DFT results

Q: What does r2SCAN+SOC give for ordered InAs₀.₈₇₅Sb₀.₁₂₅ (space group P-4m2)?
A: The formation energy is -0.37 eV per atom.

Task: estimate the SevenNet-l3i5 (machine-learned potential) result for NaReF6 (space group R-3m).
Answer: formation energy -2.35 eV per atom

Q: What does DFT-PBEsol give for Cu2Bi2SnO4SeS (space group Cmcm)?
A: The formation energy is -0.94 eV per atom.

Task: estimate the PET-OMat-S (machine-learned potential) result for Au1 Cu1 Pd1 Sn1 (space group Ama2).
Answer: formation energy -0.21 eV per atom

Task: estimate the r2SCAN+rVV10 result for Ti6TeS (space group Amm2) (Amm2 order with 67% unlike pairs).
Answer: formation energy -0.65 eV per atom

Q: What does N12 give for Al3 Nb2 Ni1 (space group R-3m)?
A: The formation energy is -0.54 eV per atom.

Q: What does DFT-HSE06 give for RhGe2 (space group Fm-3m)?
A: The formation energy is -0.41 eV per atom.

Task: estimate the BEEF-vdW result for Hf5 Pt3 (space group P4/mmm).
Answer: formation energy -0.78 eV per atom

Task: estimate the DFT-r2SCAN result for C5 Cr1 Mo2 Si2 (space group P3m1).
Answer: formation energy 0.26 eV per atom

Q: What does DFT-PBEsol give for Cu2Au2In3Sn (space group Pmm2)?
A: The formation energy is -0.10 eV per atom.

Q: What does MACE-MPA-0 (machine-learned potential) give for Ga1 Na1 Si1 (space group P4/nmm)?
A: The formation energy is -0.04 eV per atom.

Q: What does LDA+SOC give for KHgF3 (space group Pm-3m) (remark: doubtful: it includes the strain energy of another functional's geometry)?
A: The formation energy is -2.07 eV per atom.